Simulation summary

[PBEsol] NaLiCdSnTe4 in I-4 (remark: doubtful: the cell and its end members may not have kept one structure): mixing enthalpy with respect to I-4 Na2CdSnTe4 and I-4 Li2CdSnTe4 = -1.349 meV atom⁻¹